| Crystal | Space group | Case | Method | Remark | Result |
|---|---|---|---|---|---|
| Ba6ZnSnO2(011) | Amm2 | - | r²SCAN | on the first side of (011), with the saddle 0.25 eV below the gas | r²SCAN barrier height E_b for dissociative chemisorption of gaseous NH3 0.00 eV |
| W2Mn4Si5(100) | Ibam | - | r²SCAN | on (100), N next to Mn, H to Mn and W | r²SCAN barrier height E_b for dissociative chemisorption of gaseous NH3 0.46 eV; ΔE‡_diss(NH3*, r²SCAN) 1.60 eV; r2SCAN transition-state energy for NH3 dissociation 0.46 eV |
| TiSn3(101) | P42/mnm | - | r²SCAN | on (101), N next to Ti, H to Sn and Ti | r²SCAN barrier height E_b for dissociative chemisorption of gaseous NH3 0.05 eV; ΔE‡_diss(NH3*, r²SCAN) 1.24 eV; r2SCAN transition-state energy for NH3 dissociation 0.05 eV |
| CaYHf8C3N7(113) | P2/m | - | r²SCAN | on (113), with the saddle 0.39 eV below the gas | r²SCAN barrier height E_b for dissociative chemisorption of gaseous NH3 0.00 eV |
| LaZr4C2N3(10-110) | R-3m | - | r²SCAN | on (1 0 −1 10), with the saddle 0.39 eV below the gas | r²SCAN barrier height E_b for dissociative chemisorption of gaseous NH3 0.00 eV |
| Y5GaTe4 | C2/c | (10-1) surface | r²SCAN | on (10−1), with the saddle 0.12 eV below the gas | r²SCAN barrier height E_b for dissociative chemisorption of gaseous NH3 0.00 eV |
| TaB(010) | Cmcm | - | r²SCAN | on (010), with the saddle 0.94 eV below the gas | r²SCAN barrier height E_b for dissociative chemisorption of gaseous NH3 0.00 eV |
| LaZr3C2N2 | R-3m | (0001) surface | r²SCAN | on (0001), with the saddle 0.49 eV below the gas | r²SCAN barrier height E_b for dissociative chemisorption of gaseous NH3 0.00 eV |